| Crystal | System | Method | Remark | q(E_F = E_VBM), a-La2O3 [e] | Equilibrium defect charge in the n-type limit, E_F = E_C of amorphous La2O3 [e] |
|---|---|---|---|---|---|
| interstitial hydrogen near the interface between amorphous La2O3 and the underlying amorphous SiO2 | z = 5.3 Å into a-La2O3 (z = 0 at interface 2), nearest bonded atoms 1 O at q = +1 and 3 La at q = -1 | HISS | one site in one model; shallow levels aren't counted | 1 | -1 |
| near-interface oxygen vacancy in a-La2O3/a-HfO2 | layer: amorphous La2O3, distance from interface 1: 5.7 Å, bonded atoms: 4 La | hybrid DFT (HSE06) | one site in one model; shallow levels aren't counted; the defect moves or rebonds away from this site; includes a wider rearrangement of the stack; a charge that is stable in HSE06 wasn't tried in r2SCAN; a lower structure may be missing | 2 | -2 |